Simulation summary

InZnAsO (space group R-3m) by SevenNet-0 (machine-learned potential) -> isotropic shear modulus μ (Hill approximation) 8.31 GPa, polycrystalline Young's modulus (Hill) 24.12 GPa, C11 110.5 GPa, C12 77.24 GPa, C13 63.30 GPa, C33 115.4 GPa
SrLa2Hg3 (space group P4/mmm) by PET-OMAD-S (machine-learned potential) -> isotropic shear modulus μ (Hill approximation) 15.49 GPa, polycrystalline Young's modulus (Hill) 41.87 GPa, C11 55.89 GPa, C12 42.18 GPa, C13 41.53 GPa, C33 61.78 GPa
ordered Sn0.3Si0.7 (space group Imm2) by PET-MAD-S 1.6 (machine-learned potential) -> isotropic shear modulus μ (Hill approximation) 37.91 GPa, polycrystalline Young's modulus (Hill) 96.22 GPa, Poisson's ratio (Hill) 0.269, calculated Vickers hardness (empirical relation) 5.725 GPa, polycrystalline longitudinal sound velocity 5.618 km s⁻¹, vt (polycrystal) 3.158 km s⁻¹
AlInGa2As3Sb (space group Amm2) by PET-OMat-S+D3(BJ) (machine-learned potential) -> isotropic shear modulus μ (Hill approximation) 30.62 GPa, polycrystalline Young's modulus (Hill) 77.95 GPa, maximum zone-centre vibrational frequency of the computational cell 323.5 cm-1, energy of mixing ΔE_mix (reference states: In2Ga2As3Sb and Al2Ga2As3Sb, both in space group Amm2) 24.28 meV atom⁻¹, Poisson's ratio (Hill) 0.273, calculated Vickers hardness (empirical relation) 4.623 GPa